HSE06 predicts that Cu9MgMnRbS13Sb4 (C2) has a volume of 21.2 Å³/atom.
HSE06 predicts that ILuSe (Pmmn) has a volume of 38.4 Å³/atom.